SrCaRh2In8 (Pmm2) was studied in DFT-PBEsol, where its cell volume per atom equals 23.0 Å³/atom.
PtNi4 (I4/mmm) (spins alternating (100) planes) was studied in DFT-PBEsol (remark: doubtful: a label or description may not fit the structure that was computed), where its cell volume per atom equals 11.4 Å³/atom.
Within PET-MAD-S 1.6 (machine-learned potential), La2Au6Al (P-3m1) is found to have a cell volume per atom of 21.6 Å³/atom.
Li2SiSO6 (R3) was studied in PET-OMat-S (machine-learned potential), where its cell volume per atom equals 8.7 Å³/atom.
Within DFT (LDA), Pb2SeTe (Cm) is found to have a cell volume per atom of 29.2 Å³/atom.
InGaAs2 (R-3m) was studied in DFT-r2SCAN, where its cell volume per atom equals 20.9 Å³/atom.
Within MACE-MPA-0 (machine-learned potential), PtCo4In (P-6m2) is found to have a cell volume per atom of 13.4 Å³/atom.
PtPd5 (C2/m) was studied in EAM (force field), where its cell volume per atom equals 14.6 Å³/atom.